DFT results

Ti4AuIn3 (P4/mmm), (110) surface, 6.2 Å film by HISS → computed bandgap 0.00 eV
orthorhombic CaCuO2 (Cmmm), (110) surface plane, d_slab = 8.1 Å by HSE → computed bandgap 0.00 eV [measured: bulk CaCuO2 (P4/mmm): band gap = 1.5 eV]
orthorhombic GeTe (P2_12_12_1), 2D form, layer number N = 1 by HSE03 → computed bandgap 1.46 eV [measured: bulk GeTe (R3m): optical gap = 0.8 eV (crystalline, approximate absorption edge, probably Burstein-shifted above the true gap)]
hexagonal Pd6SiSb2 (P-62m) by HSE → computed bandgap 0.00 eV
triclinic CsGeTaS5 (P-1) by HSE12 → computed bandgap 2.18 eV [measured: CsGeTaS5 (triclinic): band gap = 1.99 eV]
tetragonal Zr4NbZn5 (P4/mmm), (110) surface plane, d_slab = 9.5 Å by optB88-vdW → computed bandgap 0.00 eV
orthorhombic MnNi5 (Cmmm) by PBEsol+DMFT → computed bandgap 0.00 eV
trigonal BaRu2O6 (P-31m), (11-20) surface plane, d_slab = 5.3 Å by GGA-PBEsol → computed bandgap 0.37 eV
orthorhombic TiIr5 (Cmmm) by r²SCAN → computed bandgap 0.00 eV
GaBr2, (001)-oriented film, thickness ≈ 10 Å by HSE → computed bandgap 3.98 eV
orthorhombic Hf3Pt2PdZnIn2 (Amm2), (010) surface plane, d_slab = 19.3 Å by HSE03 → computed bandgap 0.00 eV
Hf2AlB6 (P6/mmm), (10-10) surface, 13.9 Å film by HSE → computed bandgap 0.00 eV